DFT results

Within optB88-vdW//rev-vdW-DF2, Rh(C2H4)2Cp adsorbed on Rh(111) precovered with 3.8 NH per nm² (1.57 nm² cell) (remark: the same calculation in rev-vdW-DF2 missed its lab check on clean surfaces) is found to have a formation energy (against Rh(C2H4)2Cp(g)) of -0.93 eV and a change in E<sub>ads</sub> with respect to the pristine surface (positive = less strongly bound) of 0.45 eV.